{"formula": "Mn3FeCo2Ni6", "sg": "Pmm2", "case": "+2% biaxial strain in the (001) plane, other dimensions held", "xc": "HSE06 hybrid DFT", "theoretical band gap [eV]": 0.0}
{"formula": "tetragonal Pt8Ag", "sg": "I4/mmm, #139", "xc": "rSCAN", "theoretical band gap [eV]": 0.0}